First-principles data

formula; symmetry; functional; result
FeRh3Pt12; P4/mmm; r2SCAN + spin-orbit coupling; "orbital moment of Fe for c-axis magnetisation 0.088 μB; Fe orbital moment for magnetization along [110] 0.088 μB"
SrGdCrO4; I4mm, No. 107; r2SCAN + spin-orbit coupling; "Gd orbital moment for magnetization along [1 −1 0] 0.017 μB; orbital moment of Gd for c-axis magnetisation 0.015 μB"
Mg2InCr3S8; R-3m, No. 166; r2SCAN + spin-orbit coupling; "orbital moment of Cr for c-axis magnetisation -0.018 μB; Cr orbital moment for magnetization along the a axis -0.017 μB"
NiPt9Sn2; P4/mmm, No. 123; r2SCAN + spin-orbit coupling; orbital moment of Ni for c-axis magnetisation 0.030 μB